Simulation summary

r2SCAN+rVV10 run on amorphous SiO2 with 4.1 OH per nm², tricarbonyl(trimethylenemethane)ruthenium adsorbed on a full inhibitor layer of tris(dimethylamino)(methyl)silane (bound by SiMe(NMe2)3 + H* → SiC5H15N2* + C2H7N; 1.4 per nm²), less one molecule per cell,, 1.45 nm² cell (remark: not checked against measurements; one patch of a glass that a learned potential made; the slab has a lower form) finished: energy of molecular adsorption, with negative values meaning bound = -0.80 eV